Computed values

Compound & Space group & Case & Method & Principal ¹⁴N hyperfine value (smallest in size) [MHz] & Principal ¹⁴N hyperfine value (middle in size) [MHz] & Principal ¹⁴N hyperfine value (largest in size) [MHz] & Core-polarization part of the isotropic ¹⁴N hyperfine coupling [MHz] \\
\hline
wurtzite AlN & P63mc & K on Al's site, charge -1, spin 1/2, about Cs symmetry, nucleus: N with 4 Al at 1.86 to 1.90 Å, 2.73 Å from the atom with the most spin, mean of 2 alike & DFT-HSE06 & 2.03 & 2.03 & 9.96 & -2.44 \\
hexagonal GaN & - & Li-on-Ga substitution complexed with a Si-on-Ga substitution, charge +1, spin 1, about C1 symmetry, nucleus: N with 3 Ga at 1.94 to 1.95 Å and 1 Li at 2.31 Å, with the most spin, mean of 2 alike & DFT-HSE06 & -4.25 & -4.65 & 48.5 & -18.0 \\